Simulation summary

Within GGA-PBEsol, the (100) surface of RbLiSe (P4/nmm) (11.4 Å film) is found to have a calculated E_gap of 2.1 eV.
The (010) face of Ga6P5Sb (Cm) (5.9 Å film) was studied in HISS, where its calculated E_gap equals 0.6 eV.
The (110) surface of ZrTiMoPd (F-43m) (9.1 Å film) was studied in HSE06 hybrid DFT, where its calculated E_gap equals 0.0 eV.
Within HISS, a sheet of Mg2Ga2S2Se3 (P-3m1) (2 layers) is found to have a calculated E_gap of 2.1 eV.
Within r2SCAN meta-GGA, intermetallic CaPdNiAl5 (Imm2) is found to have a calculated E_gap of 0.0 eV.
GaIn5P3Sb3 (Pmm2) was studied in HSE06 hybrid DFT, where its calculated E_gap equals 0.3 eV.
NbMoW4CN5 (Pm) was studied in HSE06 hybrid DFT, where its calculated E_gap equals 0.0 eV.
Within HSE06 hybrid DFT, PbGe2F6 (C2/m) is found to have a calculated E_gap of 4.3 eV.